Crystal & Symmetry & System & Method & Remark & Result \\
\hline
NbAl6 & C2/m & - & DFT (r2SCAN) & - & density of states within about 0.2 eV of the Fermi level 0.457 states/eV per atom; shear modulus (Hill average) 41.16 GPa; Young's modulus (Hill average) 109.2 GPa; Poisson's ratio (Hill average) 0.326; longitudinal speed of sound in a polycrystal 6.567 km/s; transverse speed of sound in a polycrystal 3.336 km/s \\
Sc$_{2}$CoO & R$\bar{3}$m, #166 & uniaxially strained by -3% along [0001] & DFT (LDA) & - & density of states within about 0.2 eV of the Fermi level 0.680 states/eV per atom; mean Fermi velocity 3.222 10⁵ m/s \\
copper & Im$\bar{3}$m, #229 & - & rSCAN & - & density of states within about 0.2 eV of the Fermi level 0.289 states/eV per atom; mean Fermi velocity 11.62 10⁵ m/s \\
TaMoSSe3 & P3m1 & - & rev-vdW-DF2 & - & density of states within about 0.2 eV of the Fermi level 0.481 states/eV per atom \\
TiMoTaC3 & P3m1 & at 12 GPa & hybrid DFT (HSE06) & - & density of states within about 0.2 eV of the Fermi level 0.243 states/eV per atom \\
Pt2Ni3Al5 & C2/m & +1.5% biaxial strain in the (001) plane & hybrid DFT (HSE06) & - & density of states within about 0.2 eV of the Fermi level 0.290 states/eV per atom; energy relative to the unstrained cell 6.005 meV/atom; mean in-plane stress, positive in tension 4.632 GPa \\
La4Ag3Au & P4/mmm & - & hybrid DFT (HSE06) & - & density of states within about 0.2 eV of the Fermi level 0.596 states/eV per atom \\
NbTiS & P4/nmm, #129 & - & GFN1-xTB (tight binding) & doubtful: it relaxed to a cell whose proportions differ from the given one's by over 8% & density of states within about 0.2 eV of the Fermi level 1.934 states/eV per atom; shear modulus (Hill average) 65.90 GPa; Young's modulus (Hill average) 163.5 GPa; elastic constant C11 145.1 GPa; elastic constant C12 75.03 GPa; elastic constant C13 69.75 GPa \\
Ga$_{3}$AlPBi$_{3}$ & Pmm2, #25 & - & TASK & - & density of states within about 0.2 eV of the Fermi level 0.014 states/eV per atom \\
ordered Mo$_{0.5}$W$_{0.5}$Ir$_{2}$Ga & P4/mmm, #123 & - & DFT (r2SCAN) & - & density of states within about 0.2 eV of the Fermi level 0.339 states/eV per atom \\
In2Cu2BiSb & P-4m2 & - & optB88-vdW & doubtful: the k-mesh, or the interpolation on it, may be too coarse & density of states within about 0.2 eV of the Fermi level 0.527 states/eV per atom \\
Al$_{5}$Ni$_{3}$PtIr & P4mm, #99 & - & DFT (r2SCAN) & - & density of states within about 0.2 eV of the Fermi level 0.326 states/eV per atom \\